Computed values

P-type carriers in monoclinic AuGa$_{5}$Te$_{8}$ [C2, monoclinic] was studied in r2SCAN + spin-orbit coupling (remark: The undoped crystal's own electrons and holes change the coefficient by 10 μV/K or more up to 10¹⁸ per cm³ at 300 K, up to 10¹⁹ at 600 K and up to 10²⁰ at 900 K, and the second set's often at heavier doping and lower temperature too. Those values, of which some even have their sign reversed, hang on the gap, and on giving electrons and holes the same relaxation time. r2SCAN usually makes a gap too narrow. HSE06 gives these bands a gap of 0.44 eV), where its largest ratio of power factor to scattering time at 300 K equals 7.2 ×10¹⁰ W/(m K² s), its largest ratio of power factor to scattering time at 600 K equals 19 ×10¹⁰ W/(m K² s) and its largest ratio of power factor to scattering time at 900 K equals 26 ×10¹⁰ W/(m K² s).

Conduction electrons in tetragonal K$_{2}$MgB$_{4}$N$_{4}$H$_{20}$ [I4$_{1}$/a, tetragonal] was studied in HSE06 + spin-orbit coupling, where its largest ratio of power factor to scattering time at 300 K equals 4.2 ×10¹⁰ W/(m K² s), its largest ratio of power factor to scattering time at 600 K equals 10 ×10¹⁰ W/(m K² s) and its largest ratio of power factor to scattering time at 900 K equals 14 ×10¹⁰ W/(m K² s).

Within r2SCAN + spin-orbit coupling, holes in Sr(BH4)2 [Pbcn] is found to have a maximum power factor per unit relaxation time (PF/τ) for Seebeck magnitudes ≥ 100 μV/K at 300 K of 7.8 ×10¹⁰ W/(m K² s).

Within r2SCAN + spin-orbit coupling, conduction electrons in tetragonal MgHfPt$_{2}$Sb$_{2}$ [I-42d, tetragonal] (remark: The undoped crystal's own electrons and holes change the coefficient by 10 μV/K or more up to 10¹⁸ per cm³ at 300 K, up to 10¹⁹ at 600 K and up to 10²⁰ at 900 K, and the second set's often at heavier doping and lower temperature too. Those values, of which some even have their sign reversed, hang on the gap, and on giving electrons and holes the same relaxation time. HSE06 gives these bands a gap of 0.07 eV) is found to have a largest ratio of power factor to scattering time at 300 K of 2.3 ×10¹⁰ W/(m K² s), a largest ratio of power factor to scattering time at 600 K of 10 ×10¹⁰ W/(m K² s) and a largest ratio of power factor to scattering time at 900 K of 25 ×10¹⁰ W/(m K² s).